Computed values

When Ge4TeSe3 (R3m) is calculated with LDA (remark: without LO-TO splitting), the ω_max(Γ) is 153 cm^-1.
When ordered Sn0.5Ge0.5O2 (Cmmm, #65) is calculated with rigid-ion Morse (force field) (remark: without LO-TO splitting), the ω_max(Γ) is 917 cm^-1.